Computed values

We ran DFT (PBEsol) on Li$_3$SeS$_2$ in No. 123 (at 20 GPa) and found that its density of states within about 0.2 eV of the Fermi level is 0.225 states/eV per atom.
We ran DFT (r2SCAN) on Sn$_2$SbNbO$_6$ in No. 25 and found that its density of states within about 0.2 eV of the Fermi level is 0.234 states/eV per atom.
When Ni$_3$Ag$_3$Sn$_2$ in No. 25 ((010)-plane biaxial strain: +0.5%) is calculated with DFT (PBE), the density of states within about 0.2 eV of the Fermi level is 0.624 states/eV per atom.
We ran PBE+SOC on PtNiGe$_2$ in No. 26 (ε_[010] = +2.4%, uniaxial) and found that its density of states within about 0.2 eV of the Fermi level is 0.302 states/eV per atom.
We ran DFT (PBEsol) on Co2Si in P63/mmc and found that its density of states within about 0.2 eV of the Fermi level is 0.889 states/eV per atom.
We ran optB88-vdW on ScCrB4 in Pmmm and found that its density of states within about 0.2 eV of the Fermi level is 0.230 states/eV per atom, its spin polarisation near the Fermi level is 26.72 % and its largest spin moment on one atom is 1.229 μB.
When ordered PdGe$_{0.25}$Si$_{0.75}$ in No. 146 is calculated with DFT (PBE), the density of states within about 0.2 eV of the Fermi level is 0.291 states/eV per atom.
When Pt2AgIn in P4/mmm is calculated with DFT (PBE), the density of states within about 0.2 eV of the Fermi level is 0.251 states/eV per atom and the mean Fermi velocity is 5.992 10⁵ m/s.